DFT results

SrCu$_{2}$Ga (#12) was studied in PBEsol (remark: without LO-TO splitting), where its top zone-centre optical mode equals 230 cm^-1.
ordered Sn$_{0.25}$Ge$_{0.25}$Si$_{0.5}$O$_{2}$ (#65) was studied in r2SCAN (remark: without LO-TO splitting), where its top zone-centre optical mode equals 892 cm^-1.